PBE0-D3(BJ) on r²SCAN+rVV10 geometries run on hydrogenated amorphous silicon carbon nitride (SiCN:H) with 39 at.% H (model composition Si36N22C28H54), reaction Si-H + H2O → Si-OH + H2 of one molecule with one Si-H bond, at one 1.49 Å Si–H bond selected for a low transition-state energy, attacked Si coordinated by 1 H, 2 N and 1 C, leaving H by 1 Si (remark: the glass is a bond-switching model) finished: calculated gap of the cell at Γ (before the molecule comes) = 5.49 eV, calculated gap of the cell at Γ (with the molecule beside it, before it reacts) = 5.42 eV, calculated gap of the cell at Γ (at the transition state) = 4.61 eV, calculated gap of the cell at Γ (in the product) = 5.57 eV
PBE0-D3(BJ) on r²SCAN+rVV10 geometries run on a-SiN:H with 20 at.% H (Si44N62H26 model), reaction Si-N + CH3OH → Si-OCH3 + H-N of one molecule with one Si-N bond, at one 1.79 Å bond picked for a low transition state and for a low product, with the attacked Si bonded to 1 H and 3 N, and the leaving N to 1 H and 2 Si at angles of 109° and 136° to the bond (remark: the glass is a bond-switching model; the molecule falls apart with next to no barrier) finished: calculated gap of the cell at Γ (in the product) = 5.98 eV
PBE0-D3(BJ) on r²SCAN+rVV10 geometries run on organosilicate glass (SiCOH) with CH3/Si = 1/3 (Si30C10O55H30 model), reaction Si-CH3 + HF → Si-F + CH4 of one molecule with one Si-CH3 bond, scission of one 1.83 Å bond chosen for its low-energy product, with 3 O and 1 C around the attacked silicon and 3 H and 1 Si around the leaving carbon, whose other bonds lie 110°, 111° and 112° from it (remark: the glass is a bond-switching model) finished: calculated gap of the cell at Γ (before the molecule comes) = 8.00 eV, calculated gap of the cell at Γ (with the molecule beside it, before it reacts) = 7.91 eV, calculated gap of the cell at Γ (at the transition state) = 7.88 eV, calculated gap of the cell at Γ (in the product) = 8.10 eV
PBE0-D3(BJ) on r²SCAN+rVV10 geometries run on hydrogenated amorphous silicon carbon nitride (SiCN:H) with 21 at.% H (model composition Si46N32C26H28), reaction Si-N + H2O → Si-OH + H-N of one molecule with one Si-N bond, one representative 1.81 Å bond, attacked Si coordinated by 3 N and 1 C, leaving N by 3 Si at 113° and 121° to that bond (remark: the glass is a bond-switching model; this glass's gap and easiest reactions may be those of defects; the highest of 2 saddles) finished: calculated gap of the cell at Γ (at the transition state) = 4.64 eV
PBE0-D3(BJ) on r²SCAN+rVV10 geometries run on hydrogenated amorphous silicon carbide (SiC:H) with 42% H (modelled as Si40C44H60), reaction Si-C + HF → Si-F + H-C of one molecule with one Si-C bond, at one 1.92 Å bond picked as typical, with the attacked Si bonded to 4 C, and the leaving C to 2 H and 2 Si at angles of 103°, 109° and 120° to the bond (remark: the glass is a bond-switching model) finished: calculated gap of the cell at Γ (before the molecule comes) = 4.47 eV, calculated gap of the cell at Γ (with the molecule beside it, before it reacts) = 4.43 eV, calculated gap of the cell at Γ (in the product) = 4.26 eV
PBE0-D3(BJ) on r²SCAN+rVV10 geometries run on borophosphosilicate glass with three B and two P to 14 Si (modelled as Si28B6P4O75), reaction P-O + HF → P-F + H-O of one molecule with one P-O bond, at one 1.56 Å bond picked for a low transition state, with the attacked P bonded to 4 O, and the leaving O to 1 P and 1 Si at an angle of 147° to the bond (remark: the glass is a bond-switching model) finished: calculated gap of the cell at Γ (before the molecule comes) = 7.63 eV, calculated gap of the cell at Γ (with the molecule beside it, before it reacts) = 7.64 eV, calculated gap of the cell at Γ (in the product) = 7.64 eV
PBE0-D3(BJ) on r²SCAN+rVV10 geometries run on a-SiO2, reaction Si-O + H2O → Si-OH + H-O of one molecule with one Si-O bond, site selected as typical, Si–O distance 1.63 Å, first shell of 4 O for the attacked Si and 2 Si for the leaving O, Si–O–Si = 142° (remark: a learned potential made the glass) finished: calculated gap of the cell at Γ (before the molecule comes) = 8.30 eV, calculated gap of the cell at Γ (with the molecule beside it, before it reacts) = 7.79 eV, calculated gap of the cell at Γ (at the transition state) = 7.91 eV, calculated gap of the cell at Γ (in the product) = 8.16 eV